Task: estimate the r2SCAN meta-GGA result for ScFe6Sn5Ge in P-6m2, #187.
Answer: magnetic moment 0.00 μB/atom

Task: estimate the r2SCAN meta-GGA result for the (21-1) GaAlO3 surface in P2/c, #13.
Answer: surface energy 1.77 J/m2

Task: estimate the RPBE result for the (001) Co4GeB surface in Pnma, #62.
Answer: adsorption energy of H by RPBE -0.47 eV, adsorption energy of OH by RPBE -0.21 eV and adsorption energy of H less that of OH by RPBE -0.25 eV

Q: What does HSE06 hybrid DFT give for ZnSBr2 in R3m, #160?
A: The calculated least direct gap is 3.59 eV.